First-principles data

When HgTi2N2 (No. 99) (at 10 GPa) is calculated with AM05, the near-Fermi-level density of states (DOS, window half-width ≈ 0.2 eV) is 0.392 states/eV per atom.
We ran DFT-PBEsol on ordered RbTa0.5Nb0.5O3 (No. 6) and found that its computed energy band gap is 2.04 eV.
When baddeleyite TiO2 is calculated with GW (G0W0 from PBEsol), the computed energy band gap is 3.67 eV. Measurements on TiO2 (anatase, I41/amd) find a band gap of 3.15 eV.
We ran WC on VInSe4 (No. 14) (ferromagnetic) and found that its near-Fermi-level density of states (DOS, window half-width ≈ 0.4 eV) is 0.525 states/eV per atom, its spin polarization near the Fermi level is 13.01 % and its highest spin magnetic moment among all atomic sites is 1.389 μ_B.
When ordered In0.5Al1.5O3 (No. 146) (under biaxial strain of -2% in the (0001) plane) is calculated with DFT-PBEsol, the lowest optical-branch frequency at the BZ center (negative for an imaginary mode) is 182.2 cm-1, the average high-frequency dielectric constant is 3.642, the mean long-wavelength refractive index is 1.908 and the birefringence (ne − no) is -0.010.
When Sn2CuAu (No. 44) (under biaxial strain of -1.5% in the (100) plane) is calculated with DFT-PBE, the maximum first-shell Au–neighbour separation r_max is 2.930 Å and the strain component in the direction normal to (100) is 1.626 %.
We ran LAK on δ-NbN and found that its near-Fermi-level density of states (DOS, window half-width ≈ 0.2 eV) is 0.519 states/eV per atom.
When GaRu (No. 221) (at the lattice parameters of RuSi) is calculated with DFT-PBEsol (remark: without LO-TO splitting), the highest-frequency Γ mode without LO–TO splitting is 269 cm-1.